Simulation summary

HSE06 predicts that AgGaSeTe (No. 9) (at 1.5 GPa) has a theoretical bandgap of 1.33 eV. rVV10 predicts that V3Se2 (No. 139) (in the unit cell of V3Te2) has a lowest optical phonon frequency at Γ (imaginary shown as negative) of 37.08 cm^-1. r2SCAN gives V2CGe (P63/mmc) (at 6 GPa) a theoretical bandgap of 0.00 eV. Measurements on V2CGe (MAX phase, P63/mmc) at ambient pressure find a band gap of 0 eV (a metal, no gap). TM predicts that Ga2Al4N3As3 (Cm) has a DOS within ~0.4 eV of EF of 0.067 states/eV per atom. r2SCAN predicts that MgCdMn4Te6 (No. 156) (in the unit cell of MgCdZn4Te6) has a maximum local spin moment of 4.582 μB. TASK predicts that InHBrI (No. 160) has a DOS within ~0.2 eV of EF of 0.550 states/eV per atom and a mean Fermi speed of 3.721 10⁵ m/s. PBEsol+DMFT gives TaIrPtNi (No. 47) a theoretical bandgap of 0.00 eV. HISS predicts that WSTe (No. 160) (+1% (0001) biaxial strain) has a theoretical smallest direct gap of 1.941 eV. rVV10 gives ZrSeTe (No. 12) a theoretical bandgap of 0.00 eV. r2SCAN gives V2TiSiC4 (No. 156) a theoretical bandgap of 0.00 eV. r2SCAN gives Li2GeMoN4 (No. 82) a theoretical bandgap of 1.97 eV. PBEsol+SOC predicts that Fr2MoOI5 (I4mm) (remark: not the ground state) has a total magnetic moment per atom of 0.11 Bohr magnetons per atom. PBEsol gives LaY4Ta2O12 (Cm) (remark: doubtful: a missing or small moment may come from starting with too little spin, or none) a DOS within ~0.4 eV of EF of 0.074 states/eV per atom. HSE06 gives K2CdSnS4 (No. 5) a theoretical bandgap of 3.02 eV. Experimentally, K2CdSnS4 (monoclinic) has a band gap of 2.2 eV. PBEsol predicts that KLaSe2 (No. 166) (remark: without LO-TO splitting) has a highest Γ-point phonon frequency of 169 cm^-1. PET-OMat-S (machine-learned potential) gives TiRu2In (No. 225) a formation energy from the elements of -0.32 eV atom⁻¹.